Calculated properties

crystal & space group & functional & net magnetic moment [μB/atom] \\
\hline
SrPbBr2F2 & P4mm & r2SCAN & 0.0 \\